First-principles data

According to DFT (PBEsol), Y2AgAu2 in I4/mmm has a mean linear thermal expansion at 300 K in the full quasi-harmonic approximation by PBEsol of 15.2 10⁻⁶/K, a share of the other modes' expansion at 300 K that stiffening modes cancel, by PBEsol of 0.0 % and a mismatch with 21 × 10⁻⁶/K of the mean linear thermal expansion at 300 K by PBEsol of 7.1 10⁻⁶/K.

At the DFT (PBEsol) level, B2 YbAu shows a mean linear thermal expansion at 300 K in the full quasi-harmonic approximation by PBEsol of 18.1 10⁻⁶/K and a share of the other modes' expansion at 300 K that stiffening modes cancel, by PBEsol of 1 %.

At the DFT (PBEsol) level, TaPdPt2 in Pmmn shows a mean linear thermal expansion at 300 K in the full quasi-harmonic approximation by PBEsol of 8.1 10⁻⁶/K, a share of the other modes' expansion at 300 K that stiffening modes cancel, by PBEsol of 0.0 % and a mismatch with 8 × 10⁻⁶/K of the mean linear thermal expansion from 300 to 1000 K by PBEsol of 0.0 10⁻⁶/K.

According to DFT (PBEsol), Sc2Re3Al in P63/mmc has a mean linear thermal expansion at 300 K in the full quasi-harmonic approximation by PBEsol of 6.6 10⁻⁶/K, a share of the other modes' expansion at 300 K that stiffening modes cancel, by PBEsol of 0.0 % and a mismatch with 8 × 10⁻⁶/K of the mean linear thermal expansion from 300 to 1000 K by PBEsol of 1.0 10⁻⁶/K.

At the DFT (PBEsol) level, La3Th5P8 in R-3m shows a mean linear thermal expansion at 300 K in the full quasi-harmonic approximation by PBEsol of 7.5 10⁻⁶/K and a share of the other modes' expansion at 300 K that stiffening modes cancel, by PBEsol of 0.0 %.

According to DFT (PBEsol), PdAg5CdIn in P4/mmm has a mean linear thermal expansion at 300 K in the full quasi-harmonic approximation by PBEsol of 21.1 10⁻⁶/K and a share of the other modes' expansion at 300 K that stiffening modes cancel, by PBEsol of 0.0 %.

According to PBEsol, fully quasi-harmonic, RaZrO3 in Pm-3m has a mean linear thermal expansion at 300 K in the full quasi-harmonic approximation by PBEsol of 7.4 10⁻⁶/K.

At the PBEsol, fully quasi-harmonic level, ScTi2B6 in P6/mmm shows a mean linear thermal expansion at 300 K in the full quasi-harmonic approximation by PBEsol of 5.2 10⁻⁶/K.

At the PBEsol, fully quasi-harmonic level, InSnP in P3m1 shows a mean linear thermal expansion at 300 K in the full quasi-harmonic approximation by PBEsol of 5.3 10⁻⁶/K.

At the PBEsol, fully quasi-harmonic level, RbHgAs in P63/mmc shows a mean linear thermal expansion at 300 K in the full quasi-harmonic approximation by PBEsol of 28.0 10⁻⁶/K.

According to DFT (PBEsol), NiSi4P3 in Pmm2 has a mean linear thermal expansion at 300 K in the full quasi-harmonic approximation by PBEsol of 3.2 10⁻⁶/K and a share of the other modes' expansion at 300 K that stiffening modes cancel, by PBEsol of 37 %.

According to DFT (PBEsol), BaCu6P2 in P4/mmm has a mean linear thermal expansion at 300 K in the full quasi-harmonic approximation by PBEsol of 18.5 10⁻⁶/K and a share of the other modes' expansion at 300 K that stiffening modes cancel, by PBEsol of 0.0 %.